{"compound": "CHOH(ads) → CH(ads) + OH(ads) on Ir(100)", "method": "RPBE//rev-vdW-DF2", "activation barrier from the adsorbed reactant [eV]": 0.66}
{"compound": "amorphous indium gallium zinc oxide with an atomic ratio of In:Ga:Zn = 5:1:6", "system": "Zn atom (neighbours O at 1.92, 1.94, 2.00 and 2.03 Å; nearest metal Zn at 3.05 Å), pristine structure from quench run 5", "method": "LAK ΔSCF on r2SCAN geometries", "remark": "not checked against measurements; a learned potential made the glass", "core-level Zn 2p binding-energy shift (relative to its element's mean in the defect-free film) [eV]": -0.43}
{"compound": "clean TiN(100) surface", "system": "C atom (bonded to H and 2 C, and to Ti of the surface) of intact adsorbed MgCp2, surface coverage 0.86 nm⁻²", "method": "r2SCAN+rVV10", "remark": "partly dissociated, with a bond stretched by over 18%", "bond length C-H [Å]": 1.08, "shortest bond length C-C [Å]": 1.40, "longest bond length C-C [Å]": 1.42, "bond length C-Ti (to the surface) [Å]": 2.73, "height above the adsorbate-free surface's top heavy atom [Å]": 2.5}
{"compound": "Ge (Fd-3m) with O on 0.781% of the Ge sites (3.4×10²⁰ cm⁻³)", "system": "periodic array of neutral dopants, at the undoped r2SCAN lattice, site symmetry mm2, no spin-orbit coupling, conduction band edge taken at L", "method": "LAK on r2SCAN geometries", "remark": "not checked against measurements; another form is close in energy, and other methods may prefer it; its carriers are neither clearly free nor bound", "shift on doping of the fourth-lowest level into which the valence band edge splits [eV]": 0.431, "spectral weight of the fourth-lowest level into which the valence band edge splits [%]": 11}